Calculated properties

compound; symmetry; method; average volume per atom [Å³ per atom]
Mg3SeTe2; Cc; r²SCAN; 31.1